Computed values

formula, space group, case, functional, remark, result
Pb4Al2TaNbO12, I4/mmm, same cell size and shape as Ba4Al2TaNbO12, HSE06@PBE, -, calculated Eg^dir 2.966 eV
GeS, R3m, -, rev-vdW-DF2, without LO-TO splitting, highest Γ-point phonon frequency 192 cm^-1
Ge2Ga2Te5, P-3m1, (0001) plane strained biaxially by +3%, rev-vdW-DF2, doubtful, D(E) averaged from about 0.2 eV below to about 0.2 eV above EF 0.415 states/eV per atom; strain energy Es 9.864 meV/atom
HfTiNb2Si4, Pm, +1.5% biaxial strain in the (100) plane, DFT-PBEsol, -, average volume per atom 15.7 Å³ per atom